Formula, Space group, Functional, Remark, Alloy formation enthalpy from the P4/mmm parent compounds TiNbN2 and TiNbC2 [meV atom⁻¹]
TiNbCN, No. 119, LDA (VWN), doubtful: it includes the strain energy of another functional's geometry, -28.55